Computed values

In4AsSb3 (P-4m2) by PBE → density 5.376 g/cm³, mean distance to the nearest neighbour 2.811 Å, lattice constant a 4.620 Å, lattice constant c 13.02 Å, mean distance from the In site to its 4 nearest neighbours 2.827 Å
tetragonal Cs$_{3}$CoBr$_{5}$ (I4/mcm) by r²SCAN → density 3.999 g/cm³, mean distance to the nearest neighbour 2.957 Å, lattice constant a 9.679 Å, lattice constant c 15.20 Å, mean distance from the Co site to its 4 nearest neighbours 2.394 Å; vs measured: a = 9.62, c = 15.16 Å (tetragonal)
CdHgSeTe (P3m1) by PBEsol → density 6.871 g/cm³, mean distance to the nearest neighbour 2.684 Å, lattice constant a 4.460 Å, lattice constant c 7.290 Å, mean distance from the Hg site to its 4 nearest neighbours 2.731 Å
monoclinic ordered Hf$_{0.5}$Zr$_{0.5}$Si$_{0.75}$Ge$_{0.25}$ (Pm) by PBEsol → density 8.405 g/cm³, mean distance to the nearest neighbour 2.581 Å, lattice constant a 5.273 Å, lattice constant b 3.746 Å, lattice constant c 7.442 Å, β of the conventional cell 110.6 °
orthorhombic CsBaBr$_{3}$ (Pnma) by PBE → density 3.579 g/cm³, mean distance to the nearest neighbour 3.323 Å, lattice constant a 8.969 Å, lattice constant b 12.28 Å, lattice constant c 8.591 Å, mean distance from the Ba site to its 6 nearest neighbours 3.239 Å; vs measured: CsBaBr3 (phase not stated): density = 3.8 g/cm³ (single crystal, Eu-doped)
trigonal InB$_{5}$N$_{5}$P (P3m1) by r2SCAN+D3(BJ) → density 3.539 g/cm³, mean distance to the nearest neighbour 1.685 Å, lattice constant a 2.606 Å, lattice constant c 21.52 Å, mean distance from the In site to its 3 nearest neighbours 2.181 Å
tetragonal BaSnTi$_{2}$O$_{6}$ (P4/mmm) by PBEsol → density 6.061 g/cm³, mean distance to the nearest neighbour 2.124 Å, lattice constant a 3.947 Å, lattice constant c 7.874 Å, mean distance from the Sn site to its 12 nearest neighbours 2.766 Å
TaCrMo4N6 (P3m1) by PBE → density 9.723 g/cm³, mean distance to the nearest neighbour 2.150 Å, lattice constant a 2.866 Å, lattice constant c 16.82 Å, mean distance from the Ta site to its 6 nearest neighbours 2.206 Å
Ag2PbPBr (Cmmm) by r²SCAN → density 7.000 g/cm³, mean distance to the nearest neighbour 2.586 Å, lattice constant a 5.692 Å, lattice constant b 7.534 Å, lattice constant c 5.906 Å, mean distance from the Ag site to its 8 nearest neighbours 2.999 Å
ZrGeSi4N8 (R3m) by LDA → density 4.926 g/cm³, mean distance to the nearest neighbour 1.853 Å, lattice constant a 5.667 Å, lattice constant c 14.12 Å, mean distance from the Zr site to its 6 nearest neighbours 2.089 Å
rock-salt HgTe (Fm$\bar{3}$m) by PBEsol → density 10.04 g/cm³, mean distance to the nearest neighbour 3.005 Å, lattice constant a 6.010 Å, shortest distance from Hg to another atom 3.005 Å; vs measured: HgTe (F-43m): density = 8.08 g/cm³ (single crystal, 298 K)
Pd3Co3GeSi2 (P-6) by PBEsol → density 9.197 g/cm³, mean distance to the nearest neighbour 2.353 Å, lattice constant a 6.027 Å, lattice constant c 3.586 Å, mean distance from the Co site to its 4 nearest neighbours 2.322 Å